BiGeSe3 (R-3), (0001) surface by r2SCAN+rVV10 → surface energy 0.14 J/m²
spinel MnRh2O4, (111)-oriented surface by r²SCAN (remark: may be polar) → surface energy 1.56 J/m²
AlAs7 (P2_13, #198), (210)-oriented surface by r2SCAN+rVV10 → surface energy 0.34 J/m²
OsSi2S2 (P2_1/c, #14), (010)-oriented surface by r²SCAN → surface energy 1.01 J/m²
LiNiRhSb (P4/nmm, #129), (112)-oriented surface, nonmagnetic calculation by r²SCAN → surface energy 1.01 J/m²
Cr4C3N (Pmm2, #25), (001)-oriented surface, nonmagnetic calculation by r²SCAN → surface energy 3.21 J/m²
Zr3O2 (Amm2, #38), (010)-oriented surface by GGA-PBEsol → surface energy 2.01 J/m²
In3AsS3 (Cm, #8), (11-1)-oriented surface by r2SCAN+rVV10 → surface energy 0.63 J/m²
Fe2CoNi5 (I4/mmm, #139), (110)-oriented surface by r²SCAN → surface energy 2.65 J/m²
Sc4Ga4Ti7GeNb4Sb4O48 (Cm, #8), (010)-oriented surface by r²SCAN → surface energy 1.02 J/m²
Lu4Ti3O12 (P1, #1), (100)-oriented surface by r²SCAN → surface energy 1.19 J/m²
NaLiBeF4 (I-4, #82), (001)-oriented surface, alternative termination by r²SCAN (remark: may be polar) → surface energy 1.25 J/m²
BaSr2BiF4 (P4mm, #99), (100)-oriented surface by r²SCAN → surface energy 0.63 J/m²
NaBi2Sb3O11 (Pn-3, #201), (111)-oriented surface by r²SCAN → surface energy 1.28 J/m²
Y4NbN5 (C2/m, #12), (31-2)-oriented surface by r²SCAN → surface energy 1.11 J/m²
tetragonal GeO2, (110)-oriented surface by r²SCAN → surface energy 1.20 J/m²
MnVO3-II, (010)-oriented surface by r²SCAN → surface energy 1.01 J/m²
half-Heusler TiNiGe, (110)-oriented surface, nonmagnetic calculation by r2SCAN+rVV10 → surface energy 2.64 J/m²
Li13Cr3Mn2Si10HF10 (P4/mmm, #123), (112)-oriented surface, nonmagnetic calculation by r²SCAN (remark: perhaps lowered by a distortion) → surface energy 1.03 J/m²
chalcopyrite AgInTe2, (110)-oriented surface by r2SCAN+rVV10 → surface energy 0.39 J/m²
ScGa3S6 (P-31c, #163), (21-31)-oriented surface by r²SCAN → surface energy 0.34 J/m²
Al9Sb7Te3 (Imm2, #44), (001)-oriented surface by r2SCAN+rVV10 → surface energy 0.41 J/m²
In2Ga3O7 (R-3m, #166), (0001)-oriented surface by r²SCAN → surface energy 0.04 J/m²
Hf2B2C (R-3m, #166), (01-15)-oriented surface by r²SCAN → surface energy 2.41 J/m²